DFT results

Formula  System  Theory  Remark  Result
aqueous Si(SiH3)3–Cl + F⁻ reaction (Si–Cl scission, cluster model of Si after halogen etching)  1 further explicit water, etchant at 1 mol/L, associative path  ωB97M-V/SMD//B3LYP-D4  this method missed its lab check; no saddle was found, so a constrained structure stands in for it; with so few waters the separated reactants lie too high, so the etchant seems too reactive  electronic energy of TS1 (Si–F bond formation) relative to the isolated reactants -17.9 kJ mol⁻¹; relative electronic energy of TS2 (Si-Cl scission, separated reactants as zero) -63.3 kJ mol⁻¹
aq. Br2 oxidation of InCl2(H2O)-PH2 (In-P bond, InP cluster model)  1 M etchant, +3 explicit H2O, multi-step oxidation  ωB97M-V/SMD//B3LYP-D4  this method missed its lab check; no saddle was found, so a constrained structure stands in for it; includes the metal's uptake of water; the metal may hold too few waters  electronic energy of the first transition state relative to the separated reactants (P-Br forms and Br-Br breaks) -43.8 kJ/mol
aqueous Si-Ge scission with F⁻ as the etching species (SiHF2-GeH3 cluster for SiGe)  3 additional explicit water molecules, 1 M etchant, associative mechanism  ωB97M-V/SMD//B3LYP-D4  this method missed its lab check; no saddle was found, so a constrained structure stands in for it  electronic energy of TS1 (Si–F bond formation) relative to the isolated reactants -25.6 kJ mol⁻¹
the aqueous cleavage of the Ge-Ge bond of GeF3-GeH3 (a cluster model of germanium) by HF2⁻  3 further explicit waters, etchant at 1 mol/L, associative path  ωB97M-V/SMD//B3LYP-D4  this method missed its lab check; no saddle was found, so a constrained structure stands in for it  electronic energy of TS1 (Ge–F bond formation) relative to the isolated reactants -24.6 kJ mol⁻¹
ethylenediamine-mediated aqueous Si–N bond hydrolysis in the SiF3-NHSiH3 cluster model of SiN_x  3 additional explicit water molecules, 1 M etchant, associative mechanism  ωB97M-V/SMD//B3LYP-D4  this method missed its lab check; no saddle was found, so a constrained structure stands in for it  electronic energy of TS1 (Si–O bond formation) relative to the isolated reactants -31.4 kJ mol⁻¹
aqueous reaction between the HF2⁻ anion and SiF3-H that breaks the Si–H bond  3 additional explicit water molecules, 1 M etchant, associative mechanism  ωB97M-V/SMD//B3LYP-D4  this method missed its lab check; no saddle was found, so a constrained structure stands in for it  electronic energy of TS1 (Si–F bond formation) relative to the isolated reactants -19.1 kJ mol⁻¹
aqueous-phase silicon–oxygen bond scission by F⁻ in silicon oxynitride modeled as the SiF3-OSi(NH2)3 cluster  3 additional explicit water molecules, 1 M etchant, associative mechanism  ωB97M-V/SMD//B3LYP-D4  this method missed its lab check; no saddle was found, so a constrained structure stands in for it  electronic energy of TS1 (Si–F bond formation) relative to the isolated reactants -37.9 kJ mol⁻¹
Si-Ge hydrolysis aided by F⁻ (aqueous, SiGe modeled as the cluster SiH2(GeH3)-GeH3)  direct mechanism with no adduct intermediate, 3 additional explicit waters, etchant concentration 1 mol/L  ωB97M-V/SMD//B3LYP-D4  this method missed its lab check; no saddle was found, so a constrained structure stands in for it  electronic energy of the first transition state relative to the separated reactants (Si-O forms, Si-Ge breaks and H transfer) 43.7 kJ/mol
aq. H2O2 oxidation of Ga(OH)2(H2O)-AsH2 (Ga-As bond, GaAs cluster model)  1 M etchant, +4 explicit H2O, multi-step oxidation  ωB97M-V/SMD//B3LYP-D4  this method missed its lab check; probably too high, as this functional overestimates saddles with a long O-O bond; includes the metal's uptake of water; the metal may hold too few waters  electronic energy of the first transition state relative to the separated reactants (As-O forms, O-O breaks and 2 H transfers) 46.6 kJ/mol
aqueous-phase reaction in which HO2⁻ oxidizes the Ge-Ge bond of the germanium model cluster GeHF2-GeH3  1 M etchant, +3 explicit H2O, multi-step oxidation  ωB97M-V/SMD//B3LYP-D4  this method missed its lab check; no saddle was found, so a constrained structure stands in for it  electronic energy of TS1 (Ge–O bond formation) relative to the isolated reactants -27.1 kJ mol⁻¹
the aqueous cleavage of the Ga-N bond of Ga(OH)2(H2O)-NHGa(OH)2(H2O) (a cluster model of GaN) by oxalic acid  3 further explicit waters, etchant at 1 mol/L, a path on which the metal first binds the new group  ωB97M-V/SMD//B3LYP-D4  this method missed its lab check; the vibrations don't confirm a saddle; includes the metal's uptake of water; the metal may hold too few waters; forms with a further bridge, which can be much lower, were left out  electronic energy of TS1 (Ga–O bond formation) relative to the isolated reactants -82.1 kJ mol⁻¹
Ge(GeH3)2F-GeH3 + F⁻ reaction in water (Ge-Ge cleavage, Ge cluster model)  3 additional explicit water molecules, 1 M etchant, associative mechanism  ωB97M-V/SMD//B3LYP-D4  this method missed its lab check; no saddle was found, so a constrained structure stands in for it  electronic energy of TS1 (Ge–F bond formation) relative to the isolated reactants -30.9 kJ mol⁻¹
aq. Br2 oxidation of GaCl2(H2O)-SbH2 (Ga-Sb bond, GaSb cluster model)  1 M etchant, +3 explicit H2O, multi-step oxidation  ωB97M-V/SMD//B3LYP-D4  this method missed its lab check; no saddle was found, so a constrained structure stands in for it; includes the metal's uptake of water; the metal may hold too few waters  electronic energy of the first transition state relative to the separated reactants (Sb-Br forms and Br-Br breaks) -46.9 kJ/mol; ΔEel(TS2, Sb–Br formation) vs. separated reactants -217.5 kJ mol⁻¹
the aqueous cleavage of the Si-O bond of SiF3-OSi(OH)F2 (a cluster model of SiO2) by OH⁻  3 further explicit waters, etchant at 1 mol/L, associative path  ωB97M-V/SMD//B3LYP-D4  this method missed its lab check; no saddle was found, so a constrained structure stands in for it  electronic energy of TS1 (Si–O bond formation) relative to the isolated reactants -119.1 kJ mol⁻¹
ethylenediamine-assisted Ge–Si hydrolysis step in the aqueous etching of SiGe (modeled by the GeH2(SiH3)-SiH3 cluster)  direct mechanism with no adduct intermediate, 3 additional explicit waters, etchant concentration 1 mol/L  ωB97M-V/SMD//B3LYP-D4  this method missed its lab check; no saddle was found, so a constrained structure stands in for it  electronic energy of the first transition state relative to the separated reactants (Ge-O forms and Ge-Si breaks) 85.8 kJ/mol
the aqueous cleavage of the Ge-H bond of GeF3-H by HF  3 further explicit waters, etchant at 1 mol/L, associative path  ωB97M-V/SMD//B3LYP-D4  this method missed its lab check; no saddle was found, so a constrained structure stands in for it  electronic energy of TS1 (Ge–O bond formation) relative to the isolated reactants -12.9 kJ mol⁻¹
Si-N bond breaking by acid hydrolysis (H3O⁺ in water, Si3N4 cluster model Si(NH2)3-NHSiF3)  3 additional explicit water molecules, 1 M etchant, associative mechanism  ωB97M-V/SMD//B3LYP-D4  this method missed its lab check; the vibrations don't confirm a saddle  electronic energy of TS1 (Si–O bond formation) relative to the isolated reactants -69.6 kJ mol⁻¹
cleavage of the Si–Ge bond by aqueous OH⁻ in the SiH2F-GeH3 cluster model of SiGe  3 additional explicit water molecules, 1 M etchant, associative mechanism  ωB97M-V/SMD//B3LYP-D4  this method missed its lab check; no saddle was found, so a constrained structure stands in for it  relative electronic energy of TS1 (Si–O formation and H transfer, separated reactants set to zero) -23.7 kJ mol⁻¹
the aqueous cleavage of the Si-O bond of SiF3-OSiH3 (a cluster model of SiO2) by F⁻ with NH4⁺  3 further explicit waters, etchant at 1 mol/L, its parts already together, associative path  ωB97M-V/SMD//B3LYP-D4  this method missed its lab check; no saddle was found, so a constrained structure stands in for it  electronic energy of TS1 (Si–F bond formation) relative to the isolated reactants -33.7 kJ mol⁻¹
aqueous cleavage of the Si-H bond of Si(OSiH3)(SiH3)2-H (a cluster model of silicon's native oxide) by F⁻  3 additional explicit water molecules, 1 M etchant, associative mechanism  ωB97M-V/SMD//B3LYP-D4  this method missed its lab check; no saddle was found, so a constrained structure stands in for it  electronic energy of TS1 (Si–F bond formation) relative to the isolated reactants -22.4 kJ mol⁻¹
Si(SiH3)2F-SiH3 + HO2⁻ reaction in water (Si–Si bond oxidation, silicon cluster model)  1 M etchant, +3 explicit H2O, multi-step oxidation  ωB97M-V/SMD//B3LYP-D4  this method missed its lab check; no saddle was found, so a constrained structure stands in for it  electronic energy of TS1 (Si–O bond formation) relative to the isolated reactants -36.5 kJ mol⁻¹
reaction of the silicon oxynitride model cluster SiF3-OSi(NH2)3 with aqueous HF2⁻ to break the Si–O bond  3 additional explicit water molecules, 1 M etchant, associative mechanism  ωB97M-V/SMD//B3LYP-D4  this method missed its lab check; no saddle was found, so a constrained structure stands in for it  relative electronic energy of TS1 (Si–O formation and H transfer, separated reactants set to zero) -42.2 kJ mol⁻¹
Ge–O bond cleavage in GeF3-OGe(OH)3 (a cluster model of GeO2) by HCl in aqueous solution  1 M pre-complexed etchant, +3 explicit H2O, associative route  ωB97M-V/SMD//B3LYP-D4  this method missed its lab check; no saddle was found, so a constrained structure stands in for it  electronic energy of TS1 (Ge–O bond formation) relative to the isolated reactants -46.4 kJ mol⁻¹
the aqueous cleavage of the Si-Br bond of Si(SiH3)3-Br (a cluster model of silicon after a halogen's etch) by water (helped by HF)  3 further explicit waters, etchant at 1 mol/L, associative path  ωB97M-V/SMD//B3LYP-D4  this method missed its lab check; no saddle was found, so a constrained structure stands in for it  electronic energy of TS1 (Si–O bond formation) relative to the isolated reactants -13.7 kJ mol⁻¹
cleavage of the Ge–Si bond by aqueous HF2⁻ in the GeF3-SiH3 cluster model of SiGe  3 additional explicit water molecules, 1 M etchant, associative mechanism  ωB97M-V/SMD//B3LYP-D4  this method missed its lab check; no saddle was found, so a constrained structure stands in for it  electronic energy of TS1 (Ge–F bond formation) relative to the isolated reactants -29.0 kJ mol⁻¹
the aqueous cleavage of the Si-O bond of SiF3-OSiH3 (a cluster model of SiO2) by water (helped by F⁻)  3 further explicit waters, etchant at 1 mol/L, associative path  ωB97M-V/SMD//B3LYP-D4  this method missed its lab check; no saddle was found, so a constrained structure stands in for it  electronic energy of TS1 (Si–F bond formation) relative to the isolated reactants -26.1 kJ mol⁻¹
aqueous oxidation of the Si-H bond of Si(OSiH3)2(SiH3)-H (a cluster model of silicon's native oxide) by HO2⁻  1 M etchant, +3 explicit H2O, multi-step oxidation  ωB97M-V/SMD//B3LYP-D4  this method missed its lab check; no saddle was found, so a constrained structure stands in for it  electronic energy of TS1 (Si–O bond formation) relative to the isolated reactants -29.4 kJ mol⁻¹
Si–Si bond cleavage by water in the presence of aqueous F⁻ in the Si model cluster SiH2(SiH3)-SiH3  direct mechanism with no adduct intermediate, 3 additional explicit waters, etchant concentration 1 mol/L  ωB97M-V/SMD//B3LYP-D4  this method missed its lab check; no saddle was found, so a constrained structure stands in for it  electronic energy of the first transition state relative to the separated reactants (Si-O forms, Si-Si breaks and H transfer) 63.2 kJ/mol
Ge–Si bond cleavage in Ge(SiH3)(OH)2-SiH3 (a cluster model of SiGe) by NH3 in aqueous solution  direct mechanism with no adduct intermediate, 3 additional explicit waters, etchant concentration 1 mol/L  ωB97M-V/SMD//B3LYP-D4  this method missed its lab check; no saddle was found, so a constrained structure stands in for it  electronic energy of the first transition state relative to the separated reactants (Ge-N forms and Ge-Si breaks) 74.5 kJ/mol
the aqueous cleavage of the Ge-Si bond of GeF3-SiH3 (a cluster model of SiGe) by water  3 further explicit waters, in pure water, associative path  ωB97M-V/SMD//B3LYP-D4  this method missed its lab check; no saddle was found, so a constrained structure stands in for it  electronic energy of TS1 (Ge–O bond formation) relative to the isolated reactants -25.1 kJ mol⁻¹
aqueous Ge-Si scission with F⁻ as the etching species (GeHF2-SiH3 cluster for SiGe)  3 additional explicit water molecules, 1 M etchant, associative mechanism  ωB97M-V/SMD//B3LYP-D4  this method missed its lab check; no saddle was found, so a constrained structure stands in for it  electronic energy of TS1 (Ge–F bond formation) relative to the isolated reactants -29.8 kJ mol⁻¹
the aqueous cleavage of the Ge-Si bond of GeH2(SiH3)-SiH3 (a cluster model of SiGe) by OH⁻  3 further explicit waters, etchant at 1 mol/L, direct path with no adduct  ωB97M-V/SMD//B3LYP-D4  this method missed its lab check; no saddle was found, so a constrained structure stands in for it  electronic energy of the first transition state relative to the separated reactants (Ge-O forms, Ge-Si breaks and H transfer) 59.9 kJ/mol